reaction Ni(PF₃)₄(g) + 2 SiH₃CH₃(g) → NiSi₂(s) + 4 PF₃(g) + 2 H₂(g) + 2 CH₄(g) by ωB97M(2) with measured sublimation enthalpies and rev-vdW-DF2's formation energy of the solid (remark: the same calculation in ωB97M-V missed its lab check) -> ΔH_r at 298 K 1.93 eV
reaction Rh(EtCp)(cod)(g) + 9/4 (CH3)3CNH2(g) → Rh(s) + 87/8 C2H4(g) + 9/4 HCN(g), cod: 1,5-cyclooctadiene by ωB97M(2) with measured sublimation enthalpies (remark: the same calculation in ωB97M-V missed its lab check) -> ΔH_r at 298 K 11.09 eV